According to ωB97M-V without VV10//ωB97X-D3(BJ), gaseous Zr(vinyl)Cl3 (name: trichloro(vinyl)zirconium) (remark: not checked against measurements) has a mean static electronic polarizability volume α′ of 15.8 Å^3.
According to ωB97M-V without VV10//ωB97X-D3(BJ), gaseous PH2(NCO) (name: (isocyanato)phosphine) (remark: not checked against measurements) has a mean static electronic polarizability volume α′ of 7.35 Å^3.
According to ωB97M-V without VV10//ωB97X-D3(BJ), gaseous MoCl4(NH2) (name: amidotetrachloromolybdenum) (remark: not checked against measurements) has a mean static electronic polarizability volume α′ of 17.8 Å^3.
At the ωB97M-V without VV10//ωB97X-D3(BJ) level, gaseous SiMeBr3 (name: tribromo(methyl)silane) (remark: not checked against measurements) shows a mean static electronic polarizability volume α′ of 15.0 Å^3.